Simulation summary

Task: estimate the r²SCAN+rVV10 result for a vacuum-separated Hf0.5Zr0.5O2 (101) slab containing 6 cation planes and constructed from the tetragonal structure (space group P42/nmc) (indexed on a 3.6 × 3.6 × 5.2 Å cell, Hf and Zr in alternate planes, 1×2 cell, bare, doped with 2 La for Hf and 1 O vacancy per 90 Å² cell, dopants in the second cation layer at the face with the lower vacuum level before doping) (remark: not checked against measurements).
Answer: average bond-vector distortion on doping, cation layer 1 counted from the higher-vacuum-level face of the undoped film 0.04 Å, average bond-vector distortion on doping, cation layer 2 counted from the higher-vacuum-level face of the undoped film 0.04 Å, average bond-vector distortion on doping, cation layer 3 counted from the higher-vacuum-level face of the undoped film 0.06 Å, average bond-vector distortion on doping, cation layer 4 counted from the higher-vacuum-level face of the undoped film 0.14 Å, average bond-vector distortion on doping, cation layer 5 counted from the higher-vacuum-level face of the undoped film 0.33 Å and average bond-vector distortion on doping, cation layer 6 counted from the higher-vacuum-level face of the undoped film 0.49 Å

Task: estimate the r²SCAN+rVV10 result for a wurtzite GaN (0001) slab model (space group P63mc, 7 cation layers, no substrate) (2×2 cell of 35 Å², terminated by 3 OH⁻ (positive face) and 3 H⁺ (negative face), with 1 Ga replaced by Al in the surface cation layer at the positive face) (remark: not checked against measurements).
Answer: mean Δ bond vector, doped vs undoped, cation layer 1 from the positive end of the polarization 0.07 Å, mean Δ bond vector, doped vs undoped, cation layer 2 from the positive end of the polarization 0.02 Å, mean Δ bond vector, doped vs undoped, cation layer 3 from the positive end of the polarization 0.00 Å, mean Δ bond vector, doped vs undoped, cation layer 4 from the positive end of the polarization 0.00 Å, mean Δ bond vector, doped vs undoped, cation layer 5 from the positive end of the polarization 0.00 Å and mean Δ bond vector, doped vs undoped, cation layer 6 from the positive end of the polarization 0.00 Å

Task: estimate the r²SCAN+rVV10 result for a free-standing (001) slab of monoclinic (P21/c) Hf0.5Zr0.5O2 with 6 cation layers (Hf/Zr planar ordering, 2×1 surface supercell, bare, 2 In_Hf and 1 V_O per 53 Å² cell, dopants in the outermost cation layer at the face that was at the lower vacuum level before doping) (remark: not checked against measurements).
Answer: average bond-vector distortion on doping, cation layer 1 counted from the higher-vacuum-level face of the undoped film 0.00 Å, average bond-vector distortion on doping, cation layer 2 counted from the higher-vacuum-level face of the undoped film 0.01 Å, average bond-vector distortion on doping, cation layer 3 counted from the higher-vacuum-level face of the undoped film 0.01 Å, average bond-vector distortion on doping, cation layer 4 counted from the higher-vacuum-level face of the undoped film 0.04 Å, average bond-vector distortion on doping, cation layer 5 counted from the higher-vacuum-level face of the undoped film 0.11 Å and average bond-vector distortion on doping, cation layer 6 counted from the higher-vacuum-level face of the undoped film 0.61 Å

Q: What does r²SCAN+rVV10 give for a free-standing (101) film of 6 cation layers cut from anatase (I41/amd) TiO2 (2×1 cell, bare, doped with 1 La for Ti and 1 interstitial H per 39 Å² cell, dopants in the second cation layer) (remark: not checked against measurements)?
A: The mean doping-induced bond-vector change in cation layer 1 from the dopant-side face is 0.18 Å, the mean doping-induced bond-vector change in cation layer 2 from the dopant-side face is 0.45 Å, the mean doping-induced bond-vector change in cation layer 3 from the dopant-side face is 0.12 Å, the mean doping-induced bond-vector change in cation layer 4 from the dopant-side face is 0.05 Å, the mean doping-induced bond-vector change in cation layer 5 from the dopant-side face is 0.02 Å and the mean doping-induced bond-vector change in cation layer 6 from the dopant-side face is 0.01 Å.

Q: What does r²SCAN+rVV10 give for a free-standing ZrO2 slab (parent phase: antipolar orthorhombic Pbca, orientation: (001), cation layers: 6) (indexed on a 10.1 × 5.3 × 5.1 Å cell, bare, doped with 1 Al for Zr and 1 interstitial H per 53 Å² cell, dopants in the middle layers) (remark: not checked against measurements; includes a lasting rearrangement of the host)?
A: The mean doping-induced bond-vector change in cation layer 1 from the surface, averaged over both faces is 0.18 Å, the mean doping-induced bond-vector change in cation layer 2 from the surface, averaged over both faces is 0.24 Å and the mean doping-induced bond-vector change in cation layer 3 from the surface, averaged over both faces is 0.23 Å.

Task: estimate the r²SCAN+rVV10 result for a slab model of the orthorhombic Pca21 ZrO2 (001) surface (free-standing, 6 cation layers) (c-axis polarization, (1×2) surface cell, passivated with 2 OH⁻ at the positive polar face and 2 H⁺ at the negative polar face, 1 Ta on Zr sites plus 1 N on O sites in a 53 Å² cell, dopants in the top cation layer at the negative polar face) (remark: not checked against measurements).
Answer: mean Δ bond vector, doped vs undoped, cation layer 1 from the positive end of the polarization 0.00 Å, mean Δ bond vector, doped vs undoped, cation layer 2 from the positive end of the polarization 0.00 Å, mean Δ bond vector, doped vs undoped, cation layer 3 from the positive end of the polarization 0.01 Å, mean Δ bond vector, doped vs undoped, cation layer 4 from the positive end of the polarization 0.01 Å, mean Δ bond vector, doped vs undoped, cation layer 5 from the positive end of the polarization 0.05 Å and mean Δ bond vector, doped vs undoped, cation layer 6 from the positive end of the polarization 0.12 Å

Task: estimate the r²SCAN+rVV10 result for a free-standing (-111) film of 6 cation layers cut from monoclinic (P21/c) HfO2 (with 2 H2O taken up on each face, doped with 2 La for Hf and 1 O vacancy per 44 Å² cell, dopants in the second cation layer) (remark: not checked against measurements).
Answer: mean doping-induced bond-vector change in cation layer 1 from the dopant-side face 0.51 Å, mean doping-induced bond-vector change in cation layer 2 from the dopant-side face 0.55 Å, mean doping-induced bond-vector change in cation layer 3 from the dopant-side face 0.15 Å, mean doping-induced bond-vector change in cation layer 4 from the dopant-side face 0.06 Å, mean doping-induced bond-vector change in cation layer 5 from the dopant-side face 0.03 Å and mean doping-induced bond-vector change in cation layer 6 from the dopant-side face 0.02 Å

Task: estimate the r²SCAN+rVV10 result for a free-standing rutile (P42/mnm) GeO2(110) slab with 6 cation layers (2×1 cell with bare faces: 2 La substituted for Ge, 1 V_O, 36 Å² cell, dopant layer = 2nd cation layer from the surface) (remark: not checked against measurements).
Answer: mean doping-induced bond-vector change in cation layer 1 from the dopant-side face 1.03 Å, mean doping-induced bond-vector change in cation layer 2 from the dopant-side face 1.20 Å, mean doping-induced bond-vector change in cation layer 3 from the dopant-side face 0.07 Å, mean doping-induced bond-vector change in cation layer 4 from the dopant-side face 0.02 Å, mean doping-induced bond-vector change in cation layer 5 from the dopant-side face 0.01 Å and mean doping-induced bond-vector change in cation layer 6 from the dopant-side face 0.00 Å

Q: What does r²SCAN+rVV10 give for a free-standing rutile (P42/mnm) SnO2(110) slab with 6 cation layers ((2×1) surface supercell, unpassivated, 2 In_Sn + 1 V_O per 43 Å², dopants in the top cation layer) (remark: not checked against measurements)?
A: The mean doping-induced bond-vector change in cation layer 1 from the dopant-side face is 0.41 Å, the mean doping-induced bond-vector change in cation layer 2 from the dopant-side face is 0.05 Å, the mean doping-induced bond-vector change in cation layer 3 from the dopant-side face is 0.02 Å, the mean doping-induced bond-vector change in cation layer 4 from the dopant-side face is 0.01 Å, the mean doping-induced bond-vector change in cation layer 5 from the dopant-side face is 0.01 Å and the mean doping-induced bond-vector change in cation layer 6 from the dopant-side face is 0.01 Å.

Q: What does r²SCAN+rVV10 give for a free-standing (-111) slab of monoclinic (P21/c) ZrO2 with 6 cation layers (bare, 1 Sn_Zr per 44 Å² cell, dopants in the middle layers) (remark: not checked against measurements)?
A: The mean doping-induced bond-vector change in cation layer 1 from the surface, averaged over both faces is 0.01 Å, the mean doping-induced bond-vector change in cation layer 2 from the surface, averaged over both faces is 0.01 Å and the mean doping-induced bond-vector change in cation layer 3 from the surface, averaged over both faces is 0.03 Å.

Task: estimate the r²SCAN+rVV10 result for a vacuum-separated ZrO2 (101) slab containing 6 cation planes and constructed from the tetragonal structure (space group P42/nmc) (Nb substituting Zr (1) and N substituting O (1) per 45 Å² surface cell, in the first cation layer, bare, hkl referred to 3.6 × 3.6 × 5.2 Å) (remark: not checked against measurements).
Answer: mean doping-induced bond-vector change in cation layer 1 from the dopant-side face 0.22 Å, mean doping-induced bond-vector change in cation layer 2 from the dopant-side face 0.13 Å, mean doping-induced bond-vector change in cation layer 3 from the dopant-side face 0.03 Å, mean doping-induced bond-vector change in cation layer 4 from the dopant-side face 0.01 Å, mean doping-induced bond-vector change in cation layer 5 from the dopant-side face 0.01 Å and mean doping-induced bond-vector change in cation layer 6 from the dopant-side face 0.02 Å

Task: estimate the r²SCAN+rVV10 result for a slab model of the orthorhombic Pca21 ZrO2 (001) surface (free-standing, 6 cation layers) (polar direction [001], 1×2 periodicity, 2 each of OH⁻/H⁺ adsorbed on the positive/negative surface, 1 Zr-site Sr and 1 V_O, all per 53 Å² cell, dopants in the film's center) (remark: not checked against measurements).
Answer: mean Δ bond vector, doped vs undoped, cation layer 1 from the positive end of the polarization 0.03 Å, mean Δ bond vector, doped vs undoped, cation layer 2 from the positive end of the polarization 0.05 Å, mean Δ bond vector, doped vs undoped, cation layer 3 from the positive end of the polarization 0.19 Å, mean Δ bond vector, doped vs undoped, cation layer 4 from the positive end of the polarization 0.40 Å, mean Δ bond vector, doped vs undoped, cation layer 5 from the positive end of the polarization 0.52 Å and mean Δ bond vector, doped vs undoped, cation layer 6 from the positive end of the polarization 0.48 Å

Q: What does r²SCAN+rVV10 give for a slab model of the orthorhombic Pca21 Hf0.5Zr0.5O2 (100) surface (free-standing, 6 cation layers) (polar axis ∥ c, Hf–Zr alternating planes, 1×2 cell, bare, 1 Be on Hf and 1 V_O per 51 Å² cell, dopants one cation layer beneath the surface at the lower-vacuum-level face (as found before doping)) (remark: not checked against measurements; the doped film is only metastable)?
A: The average bond-vector distortion on doping, cation layer 1 counted from the higher-vacuum-level face of the undoped film is 0.01 Å, the average bond-vector distortion on doping, cation layer 2 counted from the higher-vacuum-level face of the undoped film is 0.01 Å, the average bond-vector distortion on doping, cation layer 3 counted from the higher-vacuum-level face of the undoped film is 0.03 Å, the average bond-vector distortion on doping, cation layer 4 counted from the higher-vacuum-level face of the undoped film is 0.09 Å, the average bond-vector distortion on doping, cation layer 5 counted from the higher-vacuum-level face of the undoped film is 0.60 Å and the average bond-vector distortion on doping, cation layer 6 counted from the higher-vacuum-level face of the undoped film is 0.68 Å.